When SrGaGeH in P3m1 (+1% biaxial strain in the (0001) plane) is calculated with DFT (PBEsol), the transverse speed of sound in a polycrystal is 2.846 km/s and the elastic Debye temperature is 350.8 K.
When Mg4SSe3 in Pm-3m is calculated with DFT (PBEsol), the transverse speed of sound in a polycrystal is 3.462 km/s and the elastic Debye temperature is 423.6 K.
When Al3GaN4 in P-4m2 (uniaxially strained by +2% along [001]) is calculated with DFT (PBEsol), the transverse speed of sound in a polycrystal is 5.366 km/s and the elastic Debye temperature is 803.5 K.
We ran PET-OMAD-S (machine-learned potential) on C2HfZr in P4/mmm and found that its transverse speed of sound in a polycrystal is 3.884 km/s and its elastic Debye temperature is 552.1 K.
When CdTe4Zn3 in P-43m is calculated with DFT (PBEsol), the transverse speed of sound in a polycrystal is 1.877 km/s and the elastic Debye temperature is 202.6 K.
We ran DFT (PBEsol) on Y3ScB8 in P6/mmm and found that its transverse speed of sound in a polycrystal is 5.845 km/s and its elastic Debye temperature is 849.8 K.
When Mg8PbSi3 in Pm-3m is calculated with DFT (PBEsol), the transverse speed of sound in a polycrystal is 3.543 km/s and the elastic Debye temperature is 413.8 K.
We ran DFT (PBEsol) on AsBaMg2Sb in C2/m and found that its transverse speed of sound in a polycrystal is 2.602 km/s, its elastic Debye temperature is 279.2 K and its hole mass (harmonic mean over directions) is 0.247 m_e.
When CoNiSi4 in P4/mmm is calculated with PET-OMAD-S (machine-learned potential), the transverse speed of sound in a polycrystal is 3.965 km/s and the elastic Debye temperature is 565.8 K.
We ran DFT (PBEsol) on BiMg6Sb3 in Cm and found that its transverse speed of sound in a polycrystal is 2.020 km/s and its elastic Debye temperature is 226.5 K.
When As3PTa4 in C2 is calculated with DFT (PBEsol), the transverse speed of sound in a polycrystal is 3.012 km/s and the elastic Debye temperature is 390.4 K.
When PdPt3 in Pm-3m is calculated with DFT (PBEsol), the transverse speed of sound in a polycrystal is 1.936 km/s and the elastic Debye temperature is 264.7 K.
When C4TaTi3 in Pm-3m is calculated with DFT (PBE), the transverse speed of sound in a polycrystal is 5.132 km/s and the elastic Debye temperature is 771.9 K.
We ran PET-OMAD-S (machine-learned potential) on Ta3TiC4 in Pm-3m and found that its transverse speed of sound in a polycrystal is 3.652 km/s and its elastic Debye temperature is 548.6 K.
We ran DFT (PBEsol) on AlB8Hf3 in P6/mmm and found that its transverse speed of sound in a polycrystal is 4.730 km/s and its elastic Debye temperature is 733.3 K.
When cooperite (platinum(II) sulfide) (uniaxially strained by -2.25% along [001]) is calculated with DFT (PBEsol), the transverse speed of sound in a polycrystal is 1.737 km/s and the elastic Debye temperature is 222.5 K.
When BGaP2 in R3m is calculated with DFT (PBEsol), the transverse speed of sound in a polycrystal is 4.617 km/s and the elastic Debye temperature is 607.6 K.
We ran DFT (PBEsol) on MgO2Zn in R-3m (+4.5% biaxial strain parallel to (0001)) and found that its transverse speed of sound in a polycrystal is 3.523 km/s and its elastic Debye temperature is 541.3 K.
When ZrTa2B6 in R-3m is calculated with PET-OMAD-S (machine-learned potential), the transverse speed of sound in a polycrystal is 4.369 km/s and the elastic Debye temperature is 682.1 K.
When YIn2Cu3O6 in C2/m is calculated with PET-OMAD-S (machine-learned potential), the transverse speed of sound in a polycrystal is 2.297 km/s and the elastic Debye temperature is 319.7 K.
We ran DFT (PBEsol) on B2NP in P3m1 (+1.8% [11-20]/[1-100] shear strain) and found that its transverse speed of sound in a polycrystal is 7.742 km/s and its elastic Debye temperature is 1233 K.
When BInPSb in R3m (+3% biaxial strain parallel to (0001)) is calculated with DFT (PBEsol), the transverse speed of sound in a polycrystal is 2.893 km/s and the elastic Debye temperature is 337.5 K.
We ran PET-OMAD-S (machine-learned potential) on La2PSe in P4/mmm and found that its transverse speed of sound in a polycrystal is 1.943 km/s and its elastic Debye temperature is 216.4 K.
We ran DFT (PBEsol) on BrI3Li4 in Pm-3m and found that its transverse speed of sound in a polycrystal is 1.932 km/s and its elastic Debye temperature is 219.7 K.